Relaxed structures from a DFT study of Se on N's site at the threading mixed (a+c) dislocation in AlN (P63mc)

They can include metastable forms and reference structures, such as a clean host or a free molecule. Learned potentials proposed many of the starting structures, and made any amorphous part.

The defect in the dipole's cell (Al336N335Se, net moment 1 μB), relaxed in r2SCAN:
672
Lattice="18.421 -18.8895 1.8583 18.7425 18.8895 -2.6399 0 0 9.9566" pbc="T T T"
N 21.321 8.982 -1.517
N 22.91 11.654 -1.529
Al 27.487 7.234 -1.402
N 16.734 11.74 -1.441
N 19.854 11.694 -1.399
Al 25.942 9.853 -1.261
Al 13.517 9.901 -1.171
N 18.563 14.414 -1.175
N 21.607 14.374 -1.246
N 15.479 14.495 -1.193
Al 24.436 7.207 -1.077
Al 26.067 4.578 -1.046
Al 15.117 7.196 -1.005
Al 22.883 9.871 -0.988
Al 24.475 12.52 -1.003
Al 18.262 7.215 -0.882
Al 21.369 7.203 -0.907
Al 16.667 9.918 -0.928
Al 19.797 9.894 -0.875
Al 15.188 12.658 -0.877
N 20.435 17.103 -0.928
N 17.366 17.171 -0.885
Al 27.887 2.024 -0.777
Al 16.833 4.516 -0.804
Al 19.954 4.522 -0.775
Al 23.031 4.523 -0.848
Al 18.331 12.6 -0.75
Al 21.427 12.57 -0.796
Al 24.828 1.859 -0.691
Al 34.544 1.055 -0.581
Al 31.406 1.266 -0.64
Al 18.671 1.823 -0.589
Al 21.754 1.824 -0.618
Al 29.595 -0.516 -0.542
Al 17.078 15.345 -0.501
Al 20.135 15.289 -0.522
Al 26.614 -0.774 -0.436
N 31.875 4.689 -0.281
Al 18.953 18.021 -0.218
Al 9.45 0.453 -0.067
Al 33.416 3.725 -0.064
Al 28.398 -3.345 -0.013
N 7.098 4.407 -0.015
Al 6.569 0.779 0.069
Al 3.519 0.871 0.088
Al 13.178 -3.683 0.236
N 28.98 4.641 0.339
N 8.828 7.078 0.283
Al 5.436 3.535 0.397
N 10.389 9.872 0.404
N 10.376 4.261 0.471
N 27.438 7.249 0.478
Al 30.352 -6.361 0.581
N 8.732 -4.671 0.643
Al 8.624 3.426 0.602
N 11.963 7.102 0.638
N 25.901 9.88 0.624
Al 11.768 -6.375 0.714
Al 7.188 6.194 0.692
N 13.529 9.91 0.747
N 7.182 -7.28 0.802
Al 30.555 3.887 0.752
N 26.053 4.556 0.835
N 24.415 7.21 0.81
Al 29.016 6.401 0.898
N 15.131 7.185 0.909
N 22.856 9.888 0.904
N 24.422 12.561 0.884
Al 10.257 -9.024 0.984
Al 10.283 -3.875 1.008
N 32.743 -1.488 1.04
N 13.677 4.408 0.956
N 23.04 4.51 1.045
Al 10.36 6.111 1.029
N 18.27 7.212 1.022
N 21.366 7.202 0.989
Al 27.473 9.004 1.049
N 16.669 9.927 0.983
N 19.785 9.907 1.025
N 15.17 12.668 1.029
N 27.932 1.949 1.109
N 16.853 4.496 1.104
N 19.97 4.509 1.126
N 21.386 12.599 1.101
Al 8.752 -6.418 1.213
N 5.848 -4.58 1.185
N 24.855 1.828 1.207
Al 11.934 8.953 1.172
N 18.3 12.623 1.153
Al 32.504 -3.301 1.26
N 29.569 -0.555 1.335
N 34.536 1.079 1.322
N 31.425 1.392 1.258
N 12.502 1.611 1.325
N 15.602 1.765 1.306
N 18.692 1.805 1.312
N 21.776 1.806 1.282
Al 25.983 6.344 1.312
Al 13.561 11.731 1.346
Al 27.624 3.742 1.393
Al 13.558 6.253 1.409
Al 24.413 8.983 1.38
N 20.055 15.328 1.373
N 16.956 15.371 1.392
N 7.812 -1.972 1.51
N 20.501 -0.902 1.51
N 23.575 -0.894 1.482
N 26.637 -0.828 1.459
Al 12.159 3.438 1.534
Al 22.928 6.307 1.545
Al 15.086 9.009 1.463
N 4.756 -1.836 1.63
N 11.322 -1.334 1.633
N 14.347 -0.994 1.63
N 17.425 -0.915 1.557
Al 24.61 3.636 1.633
Al 16.717 6.313 1.597
Al 19.839 6.314 1.636
Al 18.227 9.015 1.596
Al 21.337 8.99 1.566
Al 16.707 11.728 1.639
Al 22.922 11.651 1.56
N 22.331 -14.388 1.72
N 19.221 -14.328 1.745
Al 7.404 -3.752 1.744
N 19.218 -3.61 1.735
N 22.298 -3.614 1.696
N 25.395 -3.591 1.72
Al 34.347 -0.743 1.703
Al 15.319 3.583 1.711
Al 21.543 3.615 1.744
Al 19.843 11.688 1.681
N 18.887 18.06 1.68
Al 31.332 -0.502 1.796
N 9.421 0.485 1.795
Al 18.447 3.616 1.769
N 33.389 3.797 1.805
Al 21.573 14.357 1.838
Al 15.303 14.468 1.804
N 16.159 -14.26 1.909
N 20.931 -11.686 1.872
N 24.074 -11.744 1.92
N 22.536 -9.025 1.915
N 20.919 -6.317 1.854
N 24.035 -6.327 1.872
N 16.162 -3.632 1.856
N 28.518 -3.462 1.89
Al 23.357 0.923 1.915
Al 26.458 1.003 1.854
Al 29.57 1.363 1.906
Al 18.485 14.398 1.887
Al 18.872 -17.961 1.987
N 17.835 -11.642 1.981
N 19.422 -8.992 1.952
N 25.677 -9.045 2.022
N 17.831 -6.307 1.952
N 27.181 -6.289 2.015
Al 4.43 -3.644 2.009
N 6.576 0.819 1.958
Al 14.126 0.835 2.005
N 3.534 0.899 1.987
Al 17.189 0.901 1.981
Al 20.269 0.911 1.958
N 16.338 -8.978 2.132
N 13.15 -3.759 2.101
Al 25.159 -1.76 2.141
Al 28.261 -1.617 2.145
Al 33.047 2.016 2.064
Al 20.393 17.08 2.147
Al 20.741 -15.292 2.233
N 14.773 -6.341 2.184
Al 18.999 -1.799 2.192
Al 22.073 -1.796 2.152
Al 11.179 0.521 2.178
Al 17.316 17.134 2.192
Al 17.679 -15.234 2.324
N 14.768 -11.603 2.259
Al 23.872 -4.502 2.349
Al 15.938 -1.823 2.276
Al 9.495 -1.488 2.341
Al 6.366 -1.017 2.296
N 5.458 3.569 2.304
Al 22.47 -12.621 2.425
Al 17.723 -4.506 2.442
Al 20.78 -4.507 2.352
Al 27.004 -4.436 2.435
Al 12.899 -1.97 2.396
Al 3.277 -0.921 2.368
Al 19.374 -12.575 2.461
Al 20.973 -9.905 2.504
Al 24.088 -9.941 2.536
N 13.265 -8.973 2.455
Al 19.39 -7.201 2.513
Al 22.481 -7.218 2.467
Al 25.609 -7.214 2.548
N 30.392 -6.231 2.469
N 8.645 3.437 2.496
N 30.419 3.719 2.519
Al 17.894 -9.878 2.621
N 11.716 -6.344 2.592
N 7.211 6.209 2.6
Al 16.318 -12.528 2.657
N 11.724 -11.597 2.679
Al 27.224 -9.977 2.717
Al 16.337 -7.203 2.691
Al 14.713 -4.553 2.651
Al 8.204 1.594 2.658
Al 5.126 1.741 2.673
Al 2.05 1.806 2.689
Al 28.733 -7.184 2.805
N 10.152 -3.659 2.779
Al 31.962 4.615 2.833
N 28.957 6.362 2.778
Al 14.838 -9.853 2.887
N 10.205 -8.998 2.865
N 27.426 8.978 2.932
Al 13.295 -7.21 3.014
Al 7.098 4.365 3.049
N 10.414 6.114 2.952
Al 13.296 -12.475 3.055
N 8.694 -6.362 3.092
Al 11.708 -4.557 3.109
Al 30.433 -4.385 3.053
N 32.172 -3.461 3.097
N 11.963 8.946 3.092
N 25.93 6.311 3.198
N 13.555 11.759 3.243
Al 11.787 -9.855 3.275
N 27.525 3.669 3.258
N 13.586 6.24 3.319
Al 8.79 7.058 3.347
N 24.375 8.966 3.268
N 12.141 3.448 3.426
N 22.888 6.283 3.44
N 15.1 9.016 3.375
N 22.906 11.655 3.449
Al 10.266 -7.252 3.459
N 24.547 3.596 3.524
Al 29.093 4.617 3.459
N 16.713 6.303 3.502
N 19.815 6.3 3.536
N 18.222 9.021 3.499
N 21.318 8.985 3.461
Al 10.33 9.834 3.487
N 16.71 11.765 3.55
N 7.298 -3.664 3.609
N 34.257 -0.755 3.582
N 15.299 3.563 3.617
N 21.497 3.585 3.642
Al 10.412 4.285 3.554
Al 27.487 7.233 3.577
N 19.846 11.701 3.58
N 31.297 -0.55 3.665
N 18.414 3.592 3.672
Al 11.945 7.112 3.699
Al 25.942 9.853 3.718
N 21.595 14.376 3.729
N 15.373 14.562 3.722
Al 8.848 -4.628 3.763
N 23.308 0.886 3.816
N 26.409 0.96 3.756
N 29.523 1.297 3.795
Al 13.501 9.929 3.822
N 18.528 14.427 3.785
N 18.881 -17.936 3.89
Al 7.228 -7.261 3.901
N 4.35 -3.596 3.899
N 14.099 0.8 3.9
N 17.154 0.867 3.88
N 20.226 0.878 3.859
N 33.026 2.046 3.942
Al 26.066 4.578 3.932
Al 24.435 7.208 3.902
N 25.118 -1.796 4.044
N 28.209 -1.67 4.037
Al 13.653 4.452 4.017
Al 15.112 7.202 3.976
Al 22.881 9.872 3.99
Al 24.473 12.52 3.975
N 20.423 17.107 4.047
N 20.755 -15.266 4.135
N 18.956 -1.833 4.09
N 22.031 -1.83 4.053
Al 32.649 -1.647 4.082
N 11.159 0.552 4.052
Al 23.031 4.523 4.13
Al 18.259 7.221 4.096
Al 21.368 7.204 4.071
Al 16.656 9.933 4.051
Al 19.793 9.898 4.102
Al 15.151 12.709 4.102
N 17.345 17.182 4.096
N 17.678 -15.208 4.218
N 15.895 -1.863 4.171
N 9.436 -1.379 4.242
N 6.304 -0.96 4.198
Al 27.886 2.023 4.199
Al 16.832 4.518 4.175
Al 19.953 4.523 4.204
Al 18.323 12.611 4.228
Al 21.424 12.571 4.183
N 22.479 -12.6 4.327
Al 5.854 -4.6 4.285
N 17.676 -4.536 4.334
N 20.74 -4.533 4.25
N 23.829 -4.53 4.253
N 26.914 -4.488 4.33
N 12.879 -2.025 4.273
N 3.213 -0.873 4.267
Al 31.4 1.236 4.329
Al 24.828 1.857 4.286
N 19.37 -12.557 4.356
N 20.963 -9.899 4.403
N 24.092 -9.94 4.442
N 19.36 -7.212 4.408
N 22.463 -7.23 4.369
Al 34.501 0.997 4.382
Al 12.503 1.679 4.396
Al 15.585 1.796 4.381
Al 18.67 1.824 4.389
Al 21.753 1.825 4.36
Al 20.124 15.292 4.45
N 16.299 -12.507 4.542
N 17.87 -9.872 4.512
N 25.599 -7.235 4.459
N 14.649 -4.59 4.534
Al 26.606 -0.786 4.542
Al 29.569 -0.512 4.458
N 8.152 1.661 4.548
Al 17.056 15.359 4.484
Al 17.401 -17.015 4.619
N 27.236 -10.002 4.632
N 16.291 -7.218 4.578
Al 7.754 -2.045 4.61
Al 17.408 -0.89 4.635
Al 20.478 -0.884 4.589
Al 23.549 -0.871 4.56
N 2.001 1.848 4.587
N 5.084 1.79 4.571
N 28.708 -7.268 4.691
Al 4.718 -1.866 4.708
Al 11.293 -1.212 4.73
Al 14.333 -0.951 4.707
N 31.877 4.677 4.697
Al 19.254 -14.365 4.829
Al 22.349 -14.419 4.795
N 14.797 -9.86 4.772
N 29.942 -4.533 4.83
Al 19.201 -3.593 4.816
Al 22.266 -3.596 4.774
Al 25.336 -3.566 4.8
Al 28.375 -3.451 4.838
Al 18.948 18.026 4.764
N 13.25 -12.495 4.932
N 13.236 -7.239 4.898
Al 20.907 -6.306 4.932
Al 24.005 -6.314 4.944
Al 16.16 -3.606 4.943
Al 9.448 0.453 4.912
Al 33.416 3.704 4.91
Al 16.216 -14.302 5.001
Al 24.065 -11.759 4.99
Al 20.943 -11.701 4.952
Al 19.431 -8.991 5.034
Al 22.526 -9.024 4.99
Al 17.835 -6.295 5.037
N 11.622 -4.638 4.975
Al 6.565 0.779 5.047
N 7.097 4.407 4.964
Al 17.868 -11.657 5.068
Al 25.648 -9.048 5.088
Al 27.121 -6.273 5.081
Al 3.51 0.871 5.067
N 11.739 -9.879 5.156
Al 16.365 -8.978 5.222
Al 13.177 -3.683 5.214
N 10.207 -7.284 5.337
Al 30.257 -6.365 5.32
Al 14.794 -6.322 5.279
N 28.991 4.633 5.32
N 8.827 7.082 5.264
Al 14.823 -11.627 5.354
Al 5.434 3.535 5.376
N 10.377 9.886 5.401
Al 13.309 -8.987 5.55
N 10.377 4.264 5.45
N 27.442 7.245 5.456
N 8.73 -4.671 5.622
Al 8.624 3.428 5.581
N 11.964 7.113 5.616
N 25.903 9.878 5.602
Al 11.768 -6.376 5.692
Al 30.564 3.859 5.731
Al 7.188 6.196 5.672
N 13.514 9.973 5.736
Al 11.785 -11.626 5.778
N 7.18 -7.28 5.781
N 26.053 4.557 5.812
N 24.416 7.209 5.788
N 13.677 4.413 5.934
Al 29.021 6.394 5.875
N 15.124 7.201 5.887
N 22.858 9.886 5.882
N 24.426 12.558 5.862
Al 10.257 -9.024 5.963
Al 10.281 -3.876 5.986
N 32.701 -1.472 5.96
N 23.039 4.51 6.022
Al 10.362 6.117 6.007
N 18.268 7.215 5.999
N 21.366 7.201 5.966
Al 27.476 9.001 6.027
N 16.668 9.937 5.957
N 19.788 9.902 6.001
N 15.171 12.731 6.018
N 27.932 1.95 6.085
N 16.85 4.5 6.082
N 19.968 4.51 6.103
Al 11.935 8.973 6.147
N 18.316 12.622 6.131
N 21.394 12.596 6.08
Al 8.751 -6.419 6.191
N 5.844 -4.579 6.163
N 31.414 1.411 6.224
N 24.851 1.832 6.184
N 29.563 -0.54 6.336
N 34.521 1.083 6.28
N 12.502 1.613 6.303
N 15.601 1.766 6.284
N 18.691 1.806 6.29
N 21.774 1.808 6.26
Al 25.984 6.344 6.29
Al 13.494 11.851 6.309
N 20.114 15.33 6.346
N 26.614 -0.811 6.432
Al 27.625 3.743 6.368
Al 13.557 6.26 6.387
Al 15.076 9.036 6.434
Al 24.415 8.981 6.358
N 17.132 15.381 6.378
N 17.346 -16.986 6.511
Al 32.556 -3.232 6.527
N 7.809 -1.971 6.488
N 17.424 -0.914 6.535
N 20.498 -0.901 6.489
N 23.567 -0.891 6.459
Al 12.159 3.441 6.512
Al 22.928 6.307 6.524
Al 21.339 8.987 6.544
Al 22.928 11.647 6.538
N 4.751 -1.834 6.607
N 11.322 -1.332 6.611
N 14.346 -0.993 6.609
Al 24.609 3.639 6.611
Al 16.713 6.32 6.573
Al 19.838 6.315 6.614
Al 18.225 9.018 6.572
Al 16.705 11.737 6.604
N 22.328 -14.39 6.698
N 19.214 -14.336 6.723
Al 7.403 -3.752 6.721
N 19.216 -3.61 6.714
N 22.29 -3.612 6.676
N 25.375 -3.582 6.708
N 28.403 -3.414 6.737
Al 34.323 -0.739 6.683
Al 15.319 3.586 6.689
Al 18.445 3.618 6.747
Al 21.542 3.616 6.722
Al 19.851 11.679 6.658
N 18.931 18.074 6.659
N 20.917 -6.317 6.833
Al 30.061 -4.303 6.794
N 16.161 -3.632 6.835
Al 31.33 -0.501 6.787
N 9.421 0.486 6.774
Al 26.452 1.014 6.832
N 33.388 3.798 6.782
Al 21.608 14.353 6.816
N 16.155 -14.269 6.885
N 20.929 -11.689 6.851
N 24.074 -11.744 6.9
N 19.421 -8.993 6.931
N 22.535 -9.026 6.894
N 17.83 -6.308 6.931
N 24.03 -6.325 6.851
N 6.574 0.82 6.936
Al 20.267 0.912 6.937
Al 23.354 0.926 6.892
Al 29.571 1.379 6.894
Al 18.58 14.389 6.879
Al 15.515 14.517 6.859
Al 18.855 -17.971 6.967
N 17.833 -11.645 6.959
N 25.676 -9.041 7
N 27.165 -6.264 6.996
Al 4.426 -3.643 6.985
Al 14.125 0.836 6.983
N 3.53 0.901 6.964
Al 17.189 0.902 6.959
Al 33.044 2.017 7.048
N 16.338 -8.98 7.111
N 13.151 -3.758 7.079
Al 22.069 -1.795 7.131
Al 25.147 -1.751 7.121
Al 28.226 -1.594 7.09
Al 20.421 17.08 7.126
Al 20.737 -15.295 7.211
N 14.768 -11.608 7.237
N 14.773 -6.342 7.162
N 30.303 -6.186 7.226
Al 18.997 -1.799 7.17
Al 11.179 0.522 7.156
Al 17.366 17.153 7.162
Al 17.669 -15.251 7.299
Al 20.776 -4.508 7.331
Al 23.862 -4.502 7.329
Al 15.937 -1.822 7.254
Al 9.495 -1.487 7.319
Al 6.364 -1.017 7.274
Al 3.273 -0.92 7.346
N 5.458 3.571 7.282
Al 19.372 -12.58 7.439
Al 22.469 -12.621 7.403
N 13.266 -8.975 7.433
Al 22.48 -7.219 7.446
Al 17.722 -4.506 7.421
Al 26.974 -4.417 7.416
Al 12.899 -1.969 7.374
Al 20.972 -9.906 7.483
Al 24.088 -9.94 7.513
Al 19.389 -7.202 7.491
Al 25.609 -7.209 7.526
N 8.644 3.439 7.474
N 30.419 3.718 7.504
Al 16.317 -12.536 7.635
Al 17.894 -9.88 7.599
N 11.717 -6.345 7.57
Al 14.713 -4.553 7.63
Al 8.203 1.595 7.636
N 7.215 6.216 7.58
N 11.727 -11.601 7.657
Al 27.222 -9.969 7.702
Al 16.337 -7.204 7.669
Al 5.125 1.743 7.651
Al 2.048 1.808 7.667
N 10.207 -9 7.843
Al 28.76 -7.139 7.756
N 10.155 -3.659 7.755
Al 31.962 4.617 7.811
N 28.958 6.362 7.755
Al 14.837 -9.856 7.865
N 10.415 6.116 7.929
N 27.427 8.978 7.91
Al 13.297 -12.486 8.032
Al 13.295 -7.212 7.993
Al 7.099 4.369 8.028
N 8.697 -6.364 8.069
Al 11.71 -4.557 8.086
N 11.973 8.943 8.065
N 27.525 3.67 8.235
N 25.931 6.311 8.176
N 24.377 8.965 8.247
Al 11.789 -9.859 8.253
N 32.799 -3.096 8.268
N 13.587 6.239 8.298
Al 8.796 7.067 8.324
N 15.115 9.005 8.344
N 13.573 11.741 8.251
Al 10.268 -7.254 8.437
N 12.141 3.449 8.404
Al 29.09 4.62 8.435
N 22.89 6.283 8.418
N 24.547 3.598 8.503
Al 10.41 4.286 8.531
N 16.716 6.299 8.478
N 19.817 6.297 8.514
N 18.23 9.013 8.476
Al 10.356 9.859 8.451
N 7.306 -3.665 8.585
N 34.368 -0.636 8.571
N 15.299 3.563 8.595
N 21.498 3.584 8.621
Al 8.854 -4.629 8.74
N 31.352 -0.506 8.659
N 26.409 0.968 8.734
N 18.415 3.591 8.65
Al 11.945 7.11 8.676
N 20.227 0.877 8.837
N 23.31 0.886 8.794
N 29.529 1.307 8.78
N 18.874 -17.933 8.867
Al 7.231 -7.264 8.879
N 4.372 -3.596 8.875
N 14.099 0.8 8.878
N 17.155 0.867 8.858
N 33.039 2.073 8.934
N 22.036 -1.829 9.032
N 25.126 -1.79 9.025
N 28.205 -1.65 8.993
N 11.16 0.552 9.03
Al 13.653 4.451 8.995
N 20.754 -15.265 9.112
N 15.897 -1.863 9.149
N 18.958 -1.834 9.069
Al 32.798 -1.498 9.096
N 17.675 -15.208 9.191
N 20.749 -4.532 9.229
N 23.853 -4.528 9.232
N 9.44 -1.38 9.219
N 6.312 -0.96 9.175
N 3.232 -0.871 9.244
N 19.37 -12.557 9.334
N 22.481 -12.597 9.305
N 22.473 -7.226 9.349
Al 5.867 -4.603 9.262
N 17.679 -4.536 9.313
N 27.005 -4.449 9.332
N 12.88 -2.026 9.252
N 20.966 -9.898 9.381
N 24.099 -9.933 9.42
N 19.364 -7.211 9.386
N 25.631 -7.219 9.44
Al 12.504 1.679 9.374
Al 15.586 1.796 9.36
N 16.3 -12.507 9.52
N 17.871 -9.872 9.49
N 14.65 -4.59 9.513
Al 23.553 -0.87 9.541
N 8.155 1.662 9.526
N 5.09 1.791 9.549
Al 17.393 -17.015 9.591
N 27.25 -9.98 9.615
N 16.293 -7.217 9.557
Al 7.76 -2.047 9.588
Al 17.41 -0.891 9.614
Al 20.481 -0.884 9.567
N 2.015 1.853 9.565
N 28.812 -7.184 9.696
Se 30.625 -4.148 9.683
Al 4.731 -1.867 9.686
Al 11.295 -1.213 9.708
Al 14.334 -0.951 9.686
Al 19.252 -14.365 9.806
Al 22.349 -14.418 9.773
N 14.797 -9.86 9.75
Al 19.206 -3.593 9.794
Al 22.277 -3.596 9.752
Al 25.362 -3.559 9.779
N 13.251 -12.495 9.909
Al 20.943 -11.699 9.93
N 13.237 -7.239 9.876
Al 20.912 -6.306 9.91
Al 24.02 -6.312 9.923
Al 16.162 -3.606 9.921
Al 16.215 -14.302 9.979
Al 24.068 -11.755 9.969
Al 17.869 -11.657 10.046
Al 19.432 -8.99 10.013
Al 22.53 -9.022 9.969
Al 17.837 -6.295 10.015
N 11.622 -4.637 9.953
N 11.74 -9.879 10.134
Al 25.656 -9.039 10.07
Al 27.164 -6.259 10.066
Al 16.365 -8.977 10.2
Al 14.823 -11.626 10.331
N 10.208 -7.284 10.315
Al 14.795 -6.322 10.257
Al 13.309 -8.986 10.528
Al 11.786 -11.626 10.756
N 17.376 -16.953 11.489
